First-principles data

| compound | symmetry | system | theory | result |
|---|---|---|---|---|
| SbI3 | - | sheet | DFT (PBE) | conduction-band effective mass 0.49 m0 |
| LiGaSSe | I2$_1$2$_1$2$_1$ | - | SevenNet-0 (machine-learned potential) | isotropic shear modulus μ (Hill approximation) 17.09 GPa; E$_{Hill}$ 44.03 GPa; Poisson's ratio (Voigt–Reuss–Hill average) 0.288; longitudinal wave speed c$_L$ in a polycrystal 4.051 km/s; polycrystalline shear wave velocity 2.210 km/s; elastic-constant Debye temperature T$_D$ 260.8 K |
| NbCo$_3$ | Pm-3m | on the lattice of NbRu3 | DFT (PBEsol) | c$_{12}$ 60.88 GPa; c$_{44}$ 80.66 GPa; largest single-site spin moment (m$_{max}$) 0.796 μ_B; Poisson's ratio (Voigt–Reuss–Hill average) 0.223; longitudinal wave speed c$_L$ in a polycrystal 4.495 km/s; polycrystalline shear wave velocity 2.686 km/s |
| HfWGa$_6$ | C2/m | - | DFT-LDA | electronic DOS in a window of about ±0.2 eV centered on the Fermi energy 0.379 states/eV per atom |